At the r2SCAN+D3(BJ) level, TiSe5 (No. 63) (+2.4% (010) biaxial strain) shows a computed bandgap of 0.00 eV.
According to PBEsol, Li2Sn3SiTe6 (No. 12) has a computed bandgap of 0.00 eV.
According to WC, AlBN2 (R3m) (on the lattice of GaBN2) has a computed bandgap of 3.06 eV.
At the HSE06 level, BeAs2 (C2/c) (-1.6% biaxial strain in the (001) plane) shows a computed bandgap of 0.92 eV.
According to HSE06, CuGaSiSe4 (No. 40) has a computed bandgap of 0.56 eV.
According to rVV10, C14H8Fe2N6O4S4 (P-1) (at 6 GPa) (remark: doubtful: the cell isn't fully relaxed) has a computed bandgap of 0.63 eV.
According to HSE06, Ni2AgCu5 (No. 25) (ε_[100] = -2%, uniaxial) has a computed bandgap of 0.00 eV.
According to HSE06@PBE, ordered Mg0.5Zn0.5O (No. 6) has a computed bandgap of 3.77 eV. Experiment gives Mg0.5Zn0.5O (alloy) a band gap of 4.5 eV (film).
At the CAM-B3LYP level, ordered ZnS0.75Te0.25 (No. 6) shows a computed bandgap of 4.57 eV.
According to MGGAC, SrPbO2 (No. 164) (using the BaSrO2 cell parameters) has a computed bandgap of 1.19 eV.
According to LDA, BaVCl6 (No. 148) (up-up-down spin configuration) has a computed bandgap of 0.00 eV.
At the r2SCAN level, LuB2C2 (P4/mbm) shows a computed bandgap of 0.00 eV. Measurements on LuB2C2 (phase not stated) find a band gap of 0 eV (a metal, no gap).
At the HISS level, Fe4ZnGa3 (R-3m) (-2.4% uniaxial strain along [1-100]) shows a computed bandgap of 0.00 eV.
At the PBEsol level, SrTiO3 (No. 74) shows a computed bandgap of 1.91 eV. Measurements on SrTiO3 (cubic perovskite) find a band gap of 3.3 eV (stated as direct at zone centre).
According to evGW@r2SCAN, C8H4N2 (No. 14) (at 3 gigapascals) has a computed bandgap of 5.68 eV.
According to HSE06+D3(BJ), Bi3S4 (R-3m) (+1.6% biaxial strain in the (0001) plane, other dimensions held) has a computed bandgap of 0.00 eV.